Task: estimate the r2SCAN+rVV10 with HSE06 band edges result for the single-layer ZrSe2/NbC(100) interface (remark: this method failed a lab check: a barrier's change between two contacts, against spectra).
Answer: φBn 0.222 eV and φBp 0.820 eV

Task: estimate the r2SCAN+rVV10 result for TaC(100) on top of WSi2(001).
Answer: interfacial work of separation 3.81 J m-2, minimum interfacial distance 1.87 angstrom and contact potential difference -0.895 eV